First-principles data

1. orthorhombic Sr2TiSnO6 (Amm2), in the unit cell of Ba2TiSnO6: GGA-PBEsol electron effective mass 0.48 electron masses
2. monoclinic ordered Ge0.25Si0.75O2 (C2), -0.5% (001) biaxial strain: rigid-ion Morse (force field) volume 14 Å³ per atom
3. monoclinic Fe3Ir3AsP2 (Pm): LDA density of states within about 0.2 eV of the Fermi level 0.574 states/eV per atom, spin polarisation near the Fermi level -69.26 %, largest spin moment on one atom 2.313 μB
4. cubic TiV2 (Fd-3m): TPSS volume 15 Å³ per atom
5. orthorhombic lutetium chromite: AM05 (remark: not the ground state) largest spin moment on one atom 2.676 μB; vs experiment: ordered moment = 2.51 μB (for Cr, 4.2 K)
6. Mo2Ni (Fm-3m): LDA (remark: doubtful) mean Fermi velocity 3.614 10⁵ m/s
7. MgCd2Sn3O6 (P4mm): rev-vdW-DF2 volume 18 Å³ per atom
8. orthorhombic Hf3WSi8 (Amm2): PET-OMat-S (machine-learned potential) volume 16 Å³ per atom